DFT results

rVV10 predicts that C₂₀H₁₂N₄NiS₈ (P1̄) (at 2 GPa) has a longest center-to-vertex distance in the C coordination polyhedron of 1.501 angstrom and a volume change of -9.441 %. HSE06+D3 predicts that CH3N3O2S (P-1) (+2% uniaxial strain along [001]) has a longest center-to-vertex distance in the C coordination polyhedron of 1.090 angstrom and a mean ε_trans of -1.056 %. r²SCAN+D3(BJ) predicts that C10H6F6N2O2 (P-1) (at 4 GPa) has a longest center-to-vertex distance in the C coordination polyhedron of 1.403 angstrom and a volume change of -14.39 %. r²SCAN+D3(BJ) predicts that C₈H₇BrO₂ (P1̄) (at 8 GPa) has a longest center-to-vertex distance in the C coordination polyhedron of 1.452 angstrom and a volume change of -23.32 %. HSE gives Mg2C3 (Pnnm) (at 3 GPa) a longest center-to-vertex distance in the C coordination polyhedron of 1.317 angstrom and a volume change of -2.928 %. HSE06+D3 predicts that C₄H₂₀Cl₆Ir₂O₆ (P1̄) (-3% uniaxial strain along [100]) has a longest center-to-vertex distance in the C coordination polyhedron of 1.090 angstrom and a mean ε_trans of 0.763 %. r²SCAN+D3(BJ) gives C7H10O5 (P1) (at 1 GPa) a longest center-to-vertex distance in the C coordination polyhedron of 1.499 angstrom and a volume change of -6.703 %.